Simulation summary

Crystal	Symmetry	Case	Method	Remark	Result
Cd2Hg2SeS3	C2	-	DFT-LDA	without LO-TO splitting	ω_max(Γ) 288 cm⁻¹
CaZrPd2	P4/mmm	-	HSE	-	mean atomic volume 20.8 Å3/atom
Mg3RhAg2	P4/mmm	-	PET-OMAD-S (machine-learned potential)	-	Hill-averaged shear modulus G_H 36.83 GPa; VRH-averaged elastic modulus E 95.60 GPa; stiffness matrix element C11 118.5 GPa; stiffness matrix element C12 61.71 GPa; stiffness matrix element C13 66.94 GPa; stiffness matrix element C33 88.46 GPa
Ca4OS3	Pmn21	-	GGA-PBEsol	-	frequency of the lowest Γ-point optical mode (negative values denote imaginary frequencies) 41.50 cm⁻¹; average high-frequency dielectric constant 4.037; zero-frequency electronic refractive index (directional average) 2.009
In6Te3Se2S	P1	-	SevenNet-l3i5+D3(BJ) (machine-learned potential)	-	formation energy from the elements -0.38 eV atom⁻¹
VRh2Ir	Ama2	-	PET-OMat-S (machine-learned potential)	-	Hill-averaged shear modulus G_H 135.9 GPa; VRH-averaged elastic modulus E 348.6 GPa; Poisson's ratio from the Hill-averaged bulk and shear moduli 0.282; longitudinal wave velocity of the polycrystalline aggregate 5.761 km s⁻¹; speed of sound (shear waves, polycrystal) 3.174 km s⁻¹; elastic Debye temperature θ_D 438.9 K
Ge4C	R3m	(0001) in-plane biaxial strain of +3%	r²SCAN	-	frequency of the lowest Γ-point optical mode (negative values denote imaginary frequencies) 53.92 cm⁻¹
HfTiNbGa	P4mm	-	rVV10	-	density of electronic states g(E) within roughly 0.2 eV on either side of the Fermi level 1.017 states/eV per atom; Fermi-surface average of v_F 3.367 10⁵ m/s
Sr2Pb3GeSb3As	Cm	-	r²SCAN	-	mean interatomic distance between germanium and its 6 nearest neighbouring atoms 3.164 angstrom; mean interatomic distance between lead and its 6 nearest neighbouring atoms 3.281 angstrom
CdSiBi2	I-42d	[100] axis strained by +2%, remaining dimensions unchanged	r²SCAN	-	average nearest-neighbor distance 2.768 angstrom; min. Cd–1NN distance 2.923 angstrom; longest center-to-vertex distance in the Cd coordination polyhedron 2.925 angstrom
CaNb2O6	C2/m	+1% biaxial strain in the (001) plane, other dimensions held	r²SCAN	-	calculated energy band gap 4.15 eV
B5N4P	I-4	-	DFT-LDA	-	orientationally averaged effective hole mass (harmonic average) 0.587 m₀
KRbTiF4Cl2	Cm	-	HSE06+BSE	-	binding energy of the first direct exciton 2.607 eV; lowest bright exciton energy 2.814 eV
Nb3Ru4Cu	I4/mmm	-	r²SCAN	-	mean atomic volume 15.0 Å3/atom
YAu2Ge2	I4/mmm	lattice fixed to that of YPd2Ge2	GGA-PBEsol	-	frequency of the lowest Γ-point optical mode (negative values denote imaginary frequencies) 24.43 cm⁻¹
HfTi2Rh3Ni2B	Amm2	-	MACE-MPA-0 (machine-learned potential)	-	speed of sound (shear waves, polycrystal) 2.680 km s⁻¹; elastic Debye temperature θ_D 376.4 K